First-principles data

W6Ta in P-1
functional: DFT (r2SCAN)
D(E) averaged from about 0.4 eV below to about 0.4 eV above E_F: 0.354 states/eV per atom

wurtzite mercury sulfide(10-10) surface, 11.0-Å-thick slab
functional: DFT (PBE)
calculated smallest direct gap: 0.444 eV
measured: bulk HgS (red HgS, P3121): band gap = 2.1 eV

3R-niobium disulfide
functional: rev-vdW-DF2
enthalpy of formation: -1.21 eV/atom
measured: NbS2 (phase not stated): formation enthalpy = -356 kJ/mol (298.15 K)

ordered Ta0.5Nb0.5P(010) surface in Cm, 6.6-Å-thick slab
functional: DFT (r2SCAN)
work function: 4.85 eV

Ca2Au2Pb in P4/mbm
functional: PBEsol+D3(BJ)
remark: doubtful
D(E) averaged from about 0.2 eV below to about 0.2 eV above E_F: 0.389 states/eV per atom

Fe7Co in Im-3m, Zn dopant on a Fe site (ZnFe) (next to 8 Fe), Zn doping level: 7.14%
functional: revPBE
D(E) averaged from about 0.4 eV below to about 0.4 eV above E_F: 0.811 states/eV per atom
spin polarization near the Fermi level: -2.34 %
net μ_spin per cell: 33.84 Bohr magnetons
maximum spin magnetic moment on a single atom: 2.412 Bohr magnetons

Fe3Sn, thin (0001)-oriented layer, ca. 8 Å thick
functional: DFT (r2SCAN)
D(E) averaged from about 0.2 eV below to about 0.2 eV above E_F: 0.807 states/eV per atom
spin polarization near the Fermi level: -58.54 %
maximum spin magnetic moment on a single atom: 2.813 Bohr magnetons

Hf2ZrCN2 in Imm2
functional: SevenNet-0 (machine-learned potential)
compression modulus: 242 GPa